Task: estimate the PET-MAD-S 1.6 (machine-learned potential) result for TaPbS$_2$ (P6$_3$/mmc) (-1.6% biaxial strain in the (0001) plane).
Answer: volume per atom 21 Å³ per atom